Calculated properties

When Hf on C's site in 4H-SiC (P63mc) (on the 2b site with 4 Si neighbours at a mean 1.88 Å) is calculated with DFT-HSE06 (remark: spin-orbit coupling matters here, and is left out; less sure for a partly filled d or f shell; the host's gap may be too narrow), the transition level above valence band (+2/+1) is 1.91 eV, the transition level below conduction band (+2/+1) is 1.23 eV, the transition level above valence band (+1/0) is 2.30 eV, the transition level below conduction band (+1/0) is 0.84 eV, the transition level above valence band (0/-1) is 2.96 eV and the transition level below conduction band (0/-1) is 0.18 eV. When the reaction Si-O + H2O → Si-OH + H-O of one molecule with one Si-O bond in amorphous-phase Na2Si2O5 (reaction at Si in 4-fold O coordination, cleaving a representative 1.63 Å bond to O that is linked to 2 Si and 1 Na at 117° and 122° to the cleaved bond) is calculated with PBE0-D3(BJ) on r2SCAN+rVV10 geometries (remark: not checked against measurements; a learned potential made the glass; other bonds change too; the search is unsure in glasses with a metal), the energy of the molecule beside the bond before it reacts (relative to the free gas and the empty glass) is -0.89 eV. We ran DFT-HSE06 on a missing Se atom in free-standing puckered monolayer SnSe (remark: not checked against measurements) and found that its formation energy when neutral (from solid Se) is 2.17 eV, its formation energy when neutral (Sn-rich) is 1.38 eV and its formation energy when neutral (Se-rich) is 2.17 eV. We ran rev-vdW-DF2 on an ordered monolayer of the alcohol C8H18O (R-OH → RO* + H*, R = octyl, H* on a surface anion) on (-111) face of bare monoclinic HfO2 (2.29 molecules per square nanometre, with 1 in the computational cell) (remark: this kind of calculation missed its lab check; such tilts were far too large) and found that its tilt of the tails from the surface normal is 67 degrees. We ran transition-state theory on rev-vdW-DF2//r2SCAN+rVV10 on the reaction PhPO3H2 → C6H6O3P* + H* (by O-H scission, with the H going to the surface's N; PhPO3H2 = phenylphosphonic acid) on clean TiN(100) (lateral cell area 1.16 nm², under 10 Pa of gas) (remark: this method missed its lab check on sticking probabilities; an upper limit; no saddle was found) and found that its log10 of the reaction probability per collision (250 °C) is 0.0. When interstitial Fe in cubic In2O3 (defect density 1e20 cm-3, +2 charge state, 4 unpaired spins, electron-phonon scattering not included) is calculated with PBEsol (partly with r2SCAN force constants) + T-matrix and Boltzmann transport (remark: the same calculation in r2SCAN missed its lab check on dopants that give free carriers; the defect's scattering is probably a little low; leaves out scattering by the defect's spin or reorientation; rough, as an atom is too loosely held to be harmonic), the mean phonon-defect scattering rate (0.5 THz) is 0.26 ns⁻¹, the mean phonon-defect scattering rate (1 THz) is 11 ns⁻¹, the mean phonon-defect scattering rate (1.5 THz) is 64 ns⁻¹, the mean phonon-defect scattering rate (2 THz) is 150 ns⁻¹, the mean phonon-defect scattering rate (3 THz) is 110 ns⁻¹ and the mean phonon-defect scattering rate (4 THz) is 88 ns⁻¹. We ran rev-vdW-DF2 on Mo4F20(s) → Mo4F20(g) (crystalline molecular solid, C2/m symmetry, primitive-cell Z = 1) (remark: this method missed its lab check on differences between like compounds) and found that its change in zero-point energy on sublimation is -3.2 kJ/mol. When atomic B on the ferromagnetic Co(0001) surface (B areal density 2.1 nm⁻², minimum-energy site) is calculated with BEEF-vdW on rescaled rev-vdW-DF2 geometries (remark: the same calculation in rev-vdW-DF2 missed its lab check on pure metals), the adsorption energy (B taken from gaseous BH3 minus 3/2 H2, negative if exothermic) is -0.09 eV. We ran DLPNO-CCSD(T)/CBS//B3LYP-D4 plus ωB97M-V/SMD solvation on OH⁻ attack in water that cleaves the Ge–O bond of Ge(OH)3-OSiH3 (a molecular model of SiGe oxide) (3 extra explicit H2O, [etchant] = 1 M, associative pathway) (remark: this method missed its lab check) and found that its Gibbs energy of the reactant complex relative to the separated reactants (25 °C) is -8.9 kJ/mol, its Gibbs energy of the first transition state relative to the separated reactants (Ge-O forms and H transfer, 25 °C) is 29.8 kJ/mol, its Gibbs energy of the intermediate relative to the separated reactants (adduct, 25 °C) is -15.6 kJ/mol, its Gibbs energy of the second transition state relative to the separated reactants (Ge-O breaks, 25 °C) is 6.7 kJ/mol and its Gibbs energy of the product complex relative to the separated reactants (25 °C) is -15.9 kJ/mol. When S substituting for Co at the Σ9 (221)[1-10] symmetric tilt grain boundary in fluorite CoSi2 (2.36 solute atoms per nm²) is calculated with LAK + Landauer transport (remark: the same calculation in r2SCAN missed its lab check on pure metals' clean boundaries; the solute hardly binds there; the solute's site lies off the boundary plane; the solute changed the boundary's structure; may not be converged), the specific resistance added to the clean boundary's is 0.88 fΩ m², the specific resistance is 2.94 fΩ m², the mean electron reflection probability is 70.3 % and the Landauer conductance per area is 0.2393 ×10¹⁵ S/m². When SiO2 (P3_121) (α-quartz type, relaxed shear deformation along [-12-10] on (0001)) is calculated with RPBE (remark: the indices depend on the axes' setting, which may be turned 180° about c from the usual one), the true shear stress (at 10.5% shear strain) is 5.32 GPa. We ran rev-vdW-DF2//r2SCAN+rVV10 on the reaction [C3H7O]* + Hf(NMe2)4 → NMe2* + [C3H7O]Hf(NMe2)3 (Hf(NMe2)4 = tetrakis(dimethylamido)hafnium) at a full inhibitor layer of isopropanol (bound by iPrOH → C3H7O* + ½ H2; 3.8 per nm²) on bare ruthenium(0001) (1.57 nm² supercell) (remark: not checked against measurements) and found that its reaction energy (from the separated reactants to the adsorbed products) is -0.49 eV. When the gas-phase dissociative electron attachment e⁻ + SnMeI2 → SnI2⁻ + CH3 is calculated with r2SCAN-D4//ωB97X-D3(BJ) (remark: not checked against measurements), the thermochemical threshold energy at 0 K is -0.92 eV. When a surface Mo atom (bonded to 10 Mo, and to Cl of the adsorbate; level with the adsorbate-free surface's top heavy atom; one of 5 alike) beside the adsorbed product of the step SiCl4 → SiCl3* + Cl* on clean (110) surface of molybdenum (adsorbed at a surface density of 0.89 × 10¹⁴ per cm²) is calculated with RPBE ΔSCF on r2SCAN+rVV10 geometries (remark: its lab check passed, but had no case like this; the product may have lower forms), the core-level Mo 3d5/2 binding energy (from the Fermi level, calibrated to one measured line) is 227.74 eV and the core-level Mo 3d5/2 binding-energy shift (relative to the substrate's own line) is -0.16 eV. We ran LAK on r2SCAN geometries on an In atom (bonded to 5 O; 3.78 Å from the defect) at an O vacancy holding one H (charge -1; as H on metal; the missing O was bonded to 1 Ga and 2 Zn; nearest metals Zn at 1.6 Å, Ga at 1.6 Å, Zn at 2.2 Å, Zn at 2.6 Å and In at 3.3 Å) in amorphous mixed oxide of indium, gallium and zinc in the atomic proportions 2:1:1 (remark: such values missed their lab check, which had only other elements; a learned potential made the glass; the structure isn't a minimum in HSE06; it may ionize in a larger cell; metals trap two of the electrons, and in HSE06 such forms are almost never as stable as charge +1) and found that its quadrupole coupling C_Q of ¹¹⁵In is 234 MHz. When HCOOH adsorbed on amorphous Si3N4 with 4.3 NH2 and 4.3 NH per nm² (1.16 nm² cell) is calculated with transition-state theory on optB88-vdW//r2SCAN+rVV10 (remark: not checked against measurements; one patch of a glass that a learned potential made; the slab has a lower form), the Arrhenius activation energy of molecular desorption (250 °C) is 0.95 eV, the log10 of the rate constant of molecular desorption in s⁻¹ (150 °C) is 6.2, the log10 of the rate constant of molecular desorption in s⁻¹ (250 °C) is 8.4, the log10 of the rate constant of molecular desorption in s⁻¹ (350 °C) is 9.8 and the log10 of the rate constant of molecular desorption in s⁻¹ (450 °C) is 10.9. We ran r2SCAN+rVV10 on the reaction HfCl4 → HfCl3* + Cl* at a full inhibitor layer of acetylacetone (enol) (bound by Hacac → C5H7O2* + H*; 2.6 per nm²) on clean (001) surface of C54-TiSi2 (1.57 nm² supercell) (remark: not checked against measurements; other bonds change too; the inhibitors move aside, over an unknown barrier; the slab has a lower form) and found that its reaction energy (from the separated reactants to the adsorbed products) is -0.03 eV. When a substitutional fluorine impurity (F_O) in amorphous In-Ga-Zn-O of composition In:Ga:Zn = 2:1:3 (oxygen position formerly bound to one gallium (1.89 Å) and two indium atoms (2.09, 2.19 Å)) is calculated with DFT-HSE06 (remark: a learned potential made the glass; not checked against measurements; one site in one model; may include the glass's own relaxation; includes a lasting rearrangement of the glass; in a larger cell the conduction band may take its electrons), the transition level below conduction band (+1/-1) is -1.40 eV. When the gas-phase reaction CH3CH2SH + cyclo[CH2SiH2CH2SiH2] → CH3CH2SSiH2CH2SiH2CH3 (second reactant: a molecular model of a carbosilane ring of two Si; surface modeled: a low-k organosilicate) is calculated with CCSD(T)//ωB97X-D3(BJ) (remark: not checked against measurements), the activation enthalpy at 298 K (from separated reactants, singlet path) is 170.2 kJ/mol. We ran PBEsol (partly with r2SCAN force constants) + T-matrix and Boltzmann transport on a Sb atom occupying a P lattice site in InP (neutral charge state, defect density 1×10²⁰ cm⁻³) (remark: the same calculation in r2SCAN missed its lab check) and found that its reduction of the lattice thermal conductivity at 300 K is 54 % and its added thermal resistivity at 300 K is 23 m K/kW. We ran HSE06 on r2SCAN geometries on an In atom (neighbours O at 2.10, 2.15, 2.16, 2.19, 2.36 and 2.36 Å; nearest metal In at 3.12 Å; 4.72 Å from the defect) at an O vacancy holding one H (charge 0; as H on metal; the missing O was bonded to 4 In; nearest metals In at 1.9 Å, In at 2.0 Å, In at 2.4 Å, In at 3.8 Å and In at 3.8 Å) in amorphous ternary oxide containing indium and gallium in a mole ratio of 3 to 1 (remark: not checked against measurements; a learned potential made the glass; it may ionize in a larger cell; this method's Ga and In couplings were 30 to 70% too small in two measured radicals; the isotropic part lacks core polarization; this form is never the stable one in HSE06) and found that its isotropic ¹¹⁵In hyperfine coupling is 144 MHz, its principal ¹¹⁵In hyperfine value (smallest in size) is 141 MHz, its principal ¹¹⁵In hyperfine value (middle in size) is 141 MHz and its principal ¹¹⁵In hyperfine value (largest in size) is 148 MHz. When Nb5B6 (Cmmm) (relaxed using the r2SCAN functional, a the shortest axis and b the longest) is calculated with r2SCAN + spin-orbit coupling + Boltzmann transport with a constant relaxation time (remark: the same calculation in r2SCAN missed its lab check on Hall coefficients for a constant mean free path), the ordinary weak-field Hall coefficient at 295 K (negative if electron-like) (field along a) is -6.35 ×10⁻¹⁰ m³/C, the ordinary weak-field Hall coefficient at 295 K (negative if electron-like) (field along b) is -2.41 ×10⁻¹⁰ m³/C, the ordinary weak-field Hall coefficient at 295 K (negative if electron-like) (field along c) is -1.08 ×10⁻¹⁰ m³/C and the ordinary weak-field Hall coefficient at 295 K (negative if electron-like) (averaged over directions) is -3.28 ×10⁻¹⁰ m³/C. When an In atom (with a share of the trapped electrons; neighbours O at 2.11, 2.13 and 2.41 Å; nearest metal Zn at 2.61 Å; 4.38 Å from the defect) at interstitial H (charge -1; as a hydroxyl; nearest metals Zn at 2.5 Å, Zn at 2.5 Å, Zn at 2.7 Å, Zn at 3.2 Å and Zn at 3.6 Å) in reduced-density amorphous InGaZnO4 (ρ = 5.53 g cm⁻³) is calculated with HSE06 on r2SCAN geometries (remark: such values missed their lab check, which had only other elements; a learned potential made the glass; it may ionize in a larger cell; metals trap two of the electrons, and in HSE06 such forms are almost never as stable as charge +1; includes a lasting rearrangement of the glass; the sign means little, as η is near 1), the quadrupole coupling C_Q of ¹¹⁵In is -435 MHz and the field-gradient asymmetry η is 0.98. We ran DFT (LDA) on polar orthorhombic (Pca21) HfO2 with Ti on 25% of the cation sites (fully relaxed, one Hf24Ti8O64 special quasirandom structure (SQS), single-domain, x_1 along the long axis and x_3 along P, with P referenced to fluorite) (remark: not checked against measurements) and found that its piezoelectric constant d33 is -1.9 pm/V, its piezoelectric constant d31 is -4.9 pm/V, its piezoelectric constant d32 is -2.3 pm/V, its piezoelectric constant d15 is -5.4 pm/V, its piezoelectric constant d24 is 10.8 pm/V and its piezoelectric constant d33,f of a clamped film (along c) is -3.99 pm/V.